First-principles data

MnFe2PtN (P4/mmm), Mn 2p core level, reference: ferromagnetic MnP, in space group 62; r2SCAN; binding energy from the Fermi level: 638.87 eV; binding energy shift: 0.17 eV; initial state part of the shift: -0.45 eV; screening part of the shift: 0.63 eV
L10 PtHg, Pt 4f core electrons, reference: platinum, in space group 225; r2SCAN; binding energy from the Fermi level: 70.99 eV; binding energy shift: -0.08 eV; initial state part of the shift: -0.65 eV; screening part of the shift: 0.57 eV